DFT results

r²SCAN+rVV10 run on Fm-3m NaCl(110) on P-4m2 AlGaAs2(100) [zincblende (110)], fit 4 finished: work of separation (WoS) = 0.875 J m⁻², minimum interfacial distance = 2.40 Å, interface dipole potential = -1.97 eV
r²SCAN+rVV10 run on Fm-3m Li2Se(111) on P63/mmc SrCuAs(0001) finished: work of separation (WoS) = 1.16 J m⁻², minimum interfacial distance = 2.73 Å, interface dipole potential = 0.603 eV
r²SCAN+rVV10 run on TbHg(100) [Pm-3m] on CaS(100) [Fm-3m] (remark: this method failed a lab check: work of separation) finished: work of separation (WoS) = 1.06 J m⁻²
r²SCAN+rVV10 run on F-43m AlP(110) on Cc Cu2GeS3(010) finished: work of separation (WoS) = 1.95 J m⁻², minimum interfacial distance = 2.23 Å, interface dipole potential = -0.465 eV